DFT results

When a-Sn0.54Ga0.21Al0.13In0.12Ox is calculated with DFT (r2SCAN) (remark: a learned potential made the glass), the static dielectric constant is 15.236.